Computed values

Calculations on the (100) surface of Ga2Sc5N7 (space group No. 12) (thickness t = 9.8 Å) with r2SCAN meta-GGA (remark: doubtful: the cell, or its vacuum, may be too small for this result) yield a surface formation energy of 1.61 J/m2.
With HSE06 hybrid DFT, we obtain for Ga2Mn2Y2B (space group No. 12) a calculated VBM–CBM gap of 0.00 eV.
With vdW-DF2, we obtain for AlAg6 (space group No. 12) (remark: doubtful: it includes the strain energy of another functional's geometry) an E_f of 0.10 eV per atom.
Calculations on P substituting for Cu in 2H-CuAlO2 (space group P63/mmc) (1 in 8) with PET-OMat-S (machine-learned potential) yield a substitution energy E_sub of 1.08 eV.
Calculations on Br(S) in ReSSe (space group No. 119) (site fraction 1/8) with LDA+SOC (remark: doubtful: the moment doesn't fit the electron count, so bands are partly filled on this k-mesh) yield a total magnetization of the cell of 0.782 μ_B, a maximum site-projected spin moment of 0.182 μ_B and a magnitude of the largest atomic orbital magnetic moment of 0.037 μ_B.
With DD-RSH-CAM, we obtain for Rh(Cu) in delafossite CuLaO2 (site fraction 1/8) (remark: doubtful) a calculated largest gap near EF of 3.648 eV.
Calculations on GaIn2Pt5 (space group No. 55) with LDA (VWN) yield a DOS near EF (about ±0.4 eV) of 0.322 states/eV per atom.
Calculations on In substituting for Cd in Mg2CdZnTe4 (space group I-42m) (1 in 4) with HSE06 hybrid DFT (remark: doubtful: the k-mesh, or the interpolation on it, may be too coarse) yield a calculated largest gap near EF of 1.441 eV.
Calculations on the (001) surface of In6NiRh5 (space group No. 10) (thickness t = 20.5 Å) with HSEsol yield a DOS near EF (about ±0.2 eV) of 0.318 states/eV per atom.
Calculations on TiZr2S6 (space group No. 12) with vdW-DF-cx (remark: doubtful) yield an electron band mass of 0.61 m₀.
Calculations on Cu substituting for Ag (site 2 of 3) in Ni2AgIn (space group P-6m2) (1 in 9) with r2SCAN meta-GGA yield a substitution energy E_sub of 0.19 eV.
Calculations on CuMg2As2O8 (space group No. 2) with r2SCAN meta-GGA yield an a-axis lattice constant of 5.060 Å, a b of 5.334 Å and a c-axis length of 6.621 Å.
With mBEEF, we obtain for As(Zn) in stannite ZnCu2SiTe4 (space group No. 121) (site fraction 1/4) a calculated energy gap between occupied and unoccupied states of 0.000 eV.
Calculations on the (100) surface of RuCaBN (space group No. 129) (thickness t = 5.4 Å) with DFT (PBEsol) yield a surface formation energy of 1.82 J/m2.
With DFT (PBEsol), we obtain for AgPdSc (space group No. 107) an incompressibility of 120 GPa.
Calculations on Ru3V2Zr (space group No. 123) with DFT-LDA yield a DOS near EF (about ±0.2 eV) of 0.933 states/eV per atom.
With DFT (PBEsol), we obtain for Ru3GaAl2 (space group Cmmm) a DOS near EF (about ±0.4 eV) of 0.761 states/eV per atom.
With r2SCAN meta-GGA, we obtain for C(B) in CuRh5Sc2B2 (space group No. 127) (site fraction 1/8) a DOS near EF (about ±0.4 eV) of 0.460 states/eV per atom.
With BLYP, we obtain for Cd(Ca) (site 3 of 3) in 5H-AlCaSi (site fraction 1/15) a DOS near EF (about ±0.4 eV) of 0.347 states/eV per atom.
Calculations on Bi(Ge) (site 2 of 9) in Sn2Ge9Si5 (space group No. 8) (site fraction 1/27) with DFT (PBEsol) yield a DOS near EF (about ±0.4 eV) of 0.177 states/eV per atom.
Calculations on neutral V(Ti) (next to 6 Ti and 8 W) in WTi (space group No. 59) (periodic cell with 32 atoms) with r2SCAN meta-GGA yield a DOS near EF (about ±0.4 eV) of 1.127 states/eV per atom.
With r2SCAN meta-GGA, we obtain for the (001) surface of VAl2O5 (space group No. 63) (thickness t = 4.8 Å) a valence band maximum below the vacuum level of 4.09 eV.
Calculations on the (100) surface of TaTi2Si2 (space group No. 127) (thickness t = 10.0 Å) with MS1 yield an E_vac − EF of 4.05 eV.
Calculations on a 2D form of platinum ditelluride (space group No. 12) (3-layer-thick film) with DFT-LDA yield an energy of cleavage of 0.44 J/m2.